Simulation summary

Compound  Case  Method  Remark  Result
clean (0001) facet of Ru  TiBr4 adsorbed on a full inhibitor layer of (dimethylamino)trimethylsilane (bound by SiMe3(NMe2) → SiC5H14N* + ½ H2; 1.9 per nm²), less one molecule per cell,, 1.57 nm² supercell  transition-state theory on r2SCAN+rVV10  not checked against measurements; with estimated vibrations  Arrhenius Ea for molecular desorption at 400 °C 4.35 eV; log10 of the attempt frequency for molecular desorption in s⁻¹ at 400 °C 17.5; log10 of the molecular desorption rate constant in s⁻¹ at 250 °C -24.4; log10 of the molecular desorption rate constant in s⁻¹ at 400 °C -15.0; log10 of the molecular desorption rate constant in s⁻¹ at 550 °C -9.1
TiN(111) slab with NH groups filling all the positions that would continue the N sublattice  (cyclopentadienyl)tris(dimethylamido)hafnium adsorbed, 0.93 nm² supercell  transition-state theory on optB88-vdW//r2SCAN+rVV10  not checked against measurements  Arrhenius Ea for molecular desorption at 250 °C 1.00 eV; log10 of the molecular desorption rate constant in s⁻¹ at 150 °C 7.3; log10 of the molecular desorption rate constant in s⁻¹ at 250 °C 9.6; log10 of the molecular desorption rate constant in s⁻¹ at 350 °C 11.1; log10 of the molecular desorption rate constant in s⁻¹ at 450 °C 12.2
bare W(110)  HfCl4 adsorbed on a full inhibitor layer of acetone (bound by acetone → C3H5O* + ½ H2; 4.7 per nm²), less one molecule per cell,, 1.48 nm² cell  transition-state theory on optB88-vdW//r2SCAN+rVV10  not checked against measurements; with estimated vibrations  Arrhenius Ea for molecular desorption at 250 °C 0.66 eV; log10 of the molecular desorption rate constant in s⁻¹ at 150 °C 8.5; log10 of the molecular desorption rate constant in s⁻¹ at 250 °C 10.1; log10 of the molecular desorption rate constant in s⁻¹ at 350 °C 11.1
pristine tetragonal W2N(001) adopting the β-Mo2N structure  bis(ethylcyclopentadienyl)ruthenium adsorbed on a full inhibitor layer of (dimethylamino)trimethylsilane (bound by SiMe3(NMe2) → SiC5H14N* + ½ H2; 2.0 per nm²), less one molecule per cell,, 1.46 nm² supercell  transition-state theory on r2SCAN+rVV10  not checked against measurements; its electronic state is in doubt; the slab has a lower form; with estimated vibrations  Arrhenius Ea for molecular desorption at 250 °C 1.36 eV; log10 of the attempt frequency for molecular desorption in s⁻¹ at 250 °C 19.6; log10 of the molecular desorption rate constant in s⁻¹ at 150 °C 3.3; log10 of the molecular desorption rate constant in s⁻¹ at 250 °C 6.5; log10 of the molecular desorption rate constant in s⁻¹ at 350 °C 8.6